Calculated properties

WMoO₆ (tungsten molybdenum oxide), free-standing 2D crystal
functional: HSE03
remark: doubtful
VBM depth below vacuum: 9.15 eV

InGaSe₂ (indium gallium selenide), free-standing 2D crystal, in-plane εxx = εyy = +2%
functional: HSE06@PBE
VBM depth below vacuum: 6.20 eV

Mo3S5Se, sheet
functional: DFT-PBE
remark: doubtful
VBM depth below vacuum: 5.57 eV

H4MgCdO4, sheet, +4% biaxial strain in its plane
functional: DFT (r2SCAN)
VBM depth below vacuum: 4.65 eV

BiSbTe3, sheet
functional: r²SCAN+D3(BJ)
remark: doubtful
VBM depth below vacuum: 5.25 eV

antimony telluride, free-standing 2D crystal
functional: PBEsol+D3
VBM depth below vacuum: 4.98 eV

AuHO2, sheet, -1.5% uniaxial strain along a shortest lattice vector
functional: DFT-PBE
remark: doubtful
VBM depth below vacuum: 6.38 eV

calcium iodide, free-standing 2D crystal
functional: r²SCAN+D3(BJ)
VBM depth below vacuum: 7.04 eV

gold(I) bromide, free-standing 2D crystal, εyy = +6%, other strain components zero, y in-plane and ⊥ shortest lattice vector
functional: DFT-PBEsol
VBM depth below vacuum: 5.34 eV

gallium selenide, free-standing 2D crystal, at the lattice parameters of GaTe
functional: PBE+D3
VBM depth below vacuum: 5.40 eV

SnGeSSe, free-standing 2D crystal, -1% uniaxial strain along the shortest lattice vector
functional: HSE06@PBE
VBM depth below vacuum: 4.73 eV

Zr₂SnSe₆ (zirconium tin selenide), free-standing 2D crystal
functional: DFT-PBE
VBM depth below vacuum: 5.94 eV

Sn₃PbS₂Se₂, free-standing 2D crystal, in-plane εxx = εyy = -1.5%
functional: DFT-PBE
remark: doubtful
VBM depth below vacuum: 4.23 eV

W₂S₃Se, free-standing 2D crystal, in-plane εxx = εyy = +0.75%
functional: DFT-PBE
remark: doubtful
VBM depth below vacuum: 5.36 eV

germanium telluride, free-standing 2D crystal
functional: hybrid DFT (HSE06)
VBM depth below vacuum: 4.43 eV

GeSnSSe₃, free-standing 2D crystal, at the lattice parameters of TiSnSSe₃
functional: r²SCAN+SOC
remark: doubtful
VBM depth below vacuum: 6.05 eV

Mo2Te3S, sheet, +1.2% biaxial strain in its plane
functional: r²SCAN+SOC
remark: doubtful
VBM depth below vacuum: 4.81 eV

WMoSe₄ (tungsten molybdenum selenide), free-standing 2D crystal, in-plane εxx = εyy = -0.8%
functional: HSE06@PBE
VBM depth below vacuum: 5.32 eV

ScSbSeTe₂, free-standing 2D crystal, -0.5% uniaxial strain along the shortest lattice vector
functional: DFT (LDA)
remark: doubtful
VBM depth below vacuum: 6.01 eV

In3GaSe3S, sheet
functional: DFT (LDA)
VBM depth below vacuum: 6.17 eV

TiSnS₄ (titanium tin sulfide), free-standing 2D crystal, in-plane εxx = εyy = +1.5%
functional: revPBE
VBM depth below vacuum: 6.48 eV

Bi2InSbSe6, sheet
functional: DFT-PBEsol
remark: doubtful
VBM depth below vacuum: 5.48 eV

TiSSe, free-standing 2D crystal
functional: DFT (LDA)
remark: doubtful
VBM depth below vacuum: 6.38 eV

Hf2TiS6, sheet, +0.5% biaxial strain in its plane
functional: DFT-PBEsol
VBM depth below vacuum: 6.15 eV